Calculated properties

C3H5AuClN (space group P21/m), under 2 GPa by r2SCAN+D3(BJ) → lowest zone-centre optic mode frequency (negative when imaginary) 37.30 cm-1
ordered SnSe0.75Te0.25, two-dimensional crystal by SCAN+rVV10 → computed direct gap E_g,dir 1.176 eV